Computed values

formula, space group, case, functional, VBM depth below vacuum [eV]
strontium iodide, "Pbca, no. 61", "(010) slab, 7.6 Å thin film", HISS, 7.4